Simulation summary

compound	symmetry	system	theory	remark	⁹¹Zr dipolar hyperfine term T (A∥ = a_iso + 2T) [MHz]
baddeleyite (ZrO2)	-	Be dopant on a Zr site, charge -1, spin 1/2, about C1 symmetry, nucleus: Zr with 7 O at 2.03 to 2.29 Å, 4.25 Å from the atom with the most spin	DD-PBE0 on HSE06 geometries	this charge is never the stable one; the isotropic part lacks core polarization	-5.67
HfZrO4	Pc, no. 7	complex formed by an Al dopant on a Hf site and an Al dopant on a Hf site, polar orthorhombic phase, Hf and Zr in alternate (001) planes, charge -1, spin 1/2, about C1 symmetry, nucleus: Zr with 7 O at 2.03 to 2.33 Å, 2.22 Å from the atom with the most spin	HSE06	this charge is never the stable one; the isotropic part lacks core polarization	-0.55